Computed values

At the DFT-HSE06 level, C17H38N4O3 [P1] shows a theoretical bandgap energy of 5.72 eV.
According to DFT-HSE06, Tl3Er2SbS6 [C2/m] (remark: 4f levels left out) has a theoretical bandgap energy of 1.39 eV.
According to DFT-r2SCAN, Pa2Pu3ZrN6 [C2/m] has a theoretical bandgap energy of 0.00 eV.
At the DFT-HSE06 level, C14H18N2O5 [P-1] shows a theoretical bandgap energy of 3.86 eV.
At the DFT-HSE06 level, NaCl-type cerium monoxide shows a theoretical bandgap energy of 0.00 eV.
According to DFT-HSE06, SrBiO(AsO4) [P-1] has a theoretical bandgap energy of 4.58 eV.
According to DFT-HSE06, YSc3Se6 [P2_1/m] has a theoretical bandgap energy of 1.17 eV.
At the DFT-HSE06 level, AuGa4S7 [Pmn21] shows a theoretical bandgap energy of 0.62 eV.
According to DFT-HSE06, strontium hexafluorosilicate (SrSiF6) [R-3m] has a theoretical bandgap energy of 10.07 eV.
At the DFT-HSE06 level, Li4CaEuGe2 [Pmm2] shows a theoretical bandgap energy of 0.00 eV.
At the DFT-HSE06 level, Sr2V3O9 [P21/c] shows a theoretical bandgap energy of 3.10 eV.
At the DFT-r2SCAN level, CaY2Mg6 [P6/mmm] shows a theoretical bandgap energy of 0.00 eV.